DFT results

compound; symmetry; method; result
Ni2Fe3Sb(PO4)6; R3, rhombohedral; r²SCAN+U; "principal EFG component Vzz at the Sb site -0.07 ×10²¹ V/m²; Sb-site field-gradient asymmetry parameter 0.00; Sb NQCC (absolute value) 0.916 MHz; highest pure quadrupole resonance frequency of antimony 0.275 MHz"
Sc3Zn3Al; Imm2, orthorhombic; DFT-r2SCAN; "principal EFG component Vzz at the Al site 2.41 ×10²¹ V/m²; Al-site field-gradient asymmetry parameter 0.20; Al NQCC (absolute value) 8.54 MHz; highest pure quadrupole resonance frequency of aluminum 2.54 MHz"
Ba2PdAu3Ge4; P-4m2, tetragonal; DFT-r2SCAN; "principal EFG component Vzz at the Ba site 1.73 ×10²¹ V/m²; Ba-site field-gradient asymmetry parameter 0.27; Ba NQCC (absolute value) 9.87 MHz; highest pure quadrupole resonance frequency of barium 4.99 MHz; principal EFG component Vzz at the Pd site 4.23 ×10²¹ V/m²; Pd-site field-gradient asymmetry parameter 0.00"
BaYInO4; P2_1/c, monoclinic; DFT-r2SCAN; "principal EFG component Vzz at the Ba site 13.3 ×10²¹ V/m²; Ba-site field-gradient asymmetry parameter 0.15; Ba NQCC (absolute value) 76.1 MHz; highest pure quadrupole resonance frequency of barium 38.2 MHz; principal EFG component Vzz at the Y site 7.11 ×10²¹ V/m²; Y-site field-gradient asymmetry parameter 0.49"
CuSn4S8; F-43m; DFT-r2SCAN; "principal EFG component Vzz at the Cu site 0.00 ×10²¹ V/m²; principal EFG component Vzz at the Sn site -1.04 ×10²¹ V/m²; Sn-site field-gradient asymmetry parameter 0.00"
Y7Al2Te2; Imm2, orthorhombic; DFT-r2SCAN; "principal EFG component Vzz at the Al site -1.59 ×10²¹ V/m²; Al-site field-gradient asymmetry parameter 0.27; Al NQCC (absolute value) 5.64 MHz; highest pure quadrupole resonance frequency of aluminum 1.67 MHz"
Hf6PtBi; Pm-3, cubic; DFT-r2SCAN; "principal EFG component Vzz at the Hf site -22.8 ×10²¹ V/m²; Hf-site field-gradient asymmetry parameter 0.24; Hf NQCC (absolute value) 1855 MHz; highest pure quadrupole resonance frequency of hafnium 395 MHz; principal EFG component Vzz at the Pt site 0.00 ×10²¹ V/m²; principal EFG component Vzz at the Bi site 0.00 ×10²¹ V/m²"
Fe3AlGe; R-3m, rhombohedral; DFT-r2SCAN; "principal EFG component Vzz at the Fe site -3.51 ×10²¹ V/m²; Fe-site field-gradient asymmetry parameter 0.09; principal EFG component Vzz at the Al site 3.61 ×10²¹ V/m²; Al-site field-gradient asymmetry parameter 0.00; Al NQCC (absolute value) 12.8 MHz; highest pure quadrupole resonance frequency of aluminum 3.84 MHz"
Fr2In2(Te4O10)(TeO3)2; P-1; DFT-r2SCAN; "principal EFG component Vzz at the Fr site -11.2 ×10²¹ V/m²; Fr-site field-gradient asymmetry parameter 0.89"
Ni14IrSn; Amm2, orthorhombic; DFT-r2SCAN; "principal EFG component Vzz at the Sn site -11.3 ×10²¹ V/m²; Sn-site field-gradient asymmetry parameter 0.48"
Sc4RuPt3; P4/mmm; DFT-r2SCAN; "principal EFG component Vzz at the Ru site 5.18 ×10²¹ V/m²; Ru-site field-gradient asymmetry parameter 0.00; Ru NQCC (absolute value) 57.7 MHz; highest pure quadrupole resonance frequency of ruthenium 17.3 MHz"
Cs2InSb; Amm2, orthorhombic; r²SCAN+rVV10; "principal EFG component Vzz at the In site 29.1 ×10²¹ V/m²; In-site field-gradient asymmetry parameter 0.31; In NQCC (absolute value) 543 MHz; highest pure quadrupole resonance frequency of indium 89.8 MHz; principal EFG component Vzz at the Sb site 5.60 ×10²¹ V/m²; Sb-site field-gradient asymmetry parameter 0.62"